Computed values

Crystal & Symmetry & Functional & Mean distance from Cu to its 9 nearest neighbours [Å] \\
\hline
La$_4$Cu$_2$AuGe & Pmm2 & PBEsol & 3.030 \\